Formula; Theory; Remark; Result
TaPd3 on GaN(000-1); r2SCAN meta-GGA; -; interface energy 0.97 J/m²
Ag host with Sb solute at T = 600 K; r2SCAN meta-GGA; -; "free energy of segregation to grain boundaries -0.197 eV; segregation energy at the deepest site -0.431 eV; volume added per dissolved atom 8.054 Å³"
Pnma Ir2Si(001) on Pmmn Cu3Al(001); r2SCAN+rVV10; -; "work of separation 4.05 J/m²; shortest distance across 2.51 Å; contact potential 0.74 eV"
Al(111) on LiYF4(112) (scheelite structure); r2SCAN+rVV10 with HSE06 band edges; -; electron barrier 3.32 eV
film of amorphous ZrxSn1−xO2 (x = 0.6) on 3C-SiC; r2SCAN meta-GGA; "a learned potential made the glass; this method failed its lab check"; "insulator density 5.477 g/cm³; insulator's optical permittivity 4.143"
interface of GaAs with AlxGa1−xAs (x = 0.625), strained to AlAs0.8125Sb0.1875 (001); HSE06 with spin–orbit coupling; -; "electron barrier from the first layer into the second 0.403 eV; hole barrier from the first layer into the second 0.374 eV; calculated first layer's gap 1.030 eV; calculated second layer's gap 1.806 eV"
F-43m InP(100) on I-42d ZnSnP2(100), fit 3; r2SCAN+rVV10; -; shortest distance across 2.33 Å
C2/c Y2SiO5(11-1) on R-3 CaMgC2O6(10-14); r2SCAN+rVV10 with HSE06 band edges; -; "valence offset (film less substrate) 0.76 eV; conduction offset (film less substrate) 0.13 eV"